First-principles data

* orthorhombic O4TiV (space group Imm2, orthorhombic): revTPSS (remark: doubtful: it includes the strain energy of another functional's geometry) heat of formation -2.61 eV/atom
* orthorhombic Al4TiW (space group Amm2, orthorhombic): MACE-MPA-0 (machine-learned potential) heat of formation -0.22 eV/atom